## PO(OMe)3 adsorbed on α-cristobalite SiO2(101) with 4.9 single silanols per nm², coverage 0.61 per nm², intact
r²SCAN+rVV10 results
deformation energy of the surface: 0.31 eV
deformation energy of the adsorbate: 0.06 eV
interaction energy of the deformed adsorbate and surface: -1.43 eV
nonlocal dispersion term of the adsorption energy: -0.30 eV